Computed values

crystal	symmetry	method	remark	energy of mixing from BaSnO3 and SrSnO3 in the Pm-3m structure [meV/atom]
BaSr2Sn3O9	P-3m1	r2SCAN meta-GGA	doubtful: it includes the strain energy of another functional's geometry	2.191
BaSr3Sn4O12	Im-3m	SevenNet-l3i5 (machine-learned potential)	doubtful: the cell and its end members may not have kept one structure	0.682